Computed values

Task: estimate the DFT (r2SCAN) result for A15 Fe (space group Pm-3n).
Answer: reflectance at a wavelength of 450 nm 52 %, reflectance at a wavelength of 550 nm 59 %, reflectance at a wavelength of 633 nm 57 % and reflectance at a wavelength of 650 nm 56 %

Task: estimate the DFT (r2SCAN) result for Hf5Ir3 (space group P63/mcm).
Answer: calculated Eg^SOC 0.00 eV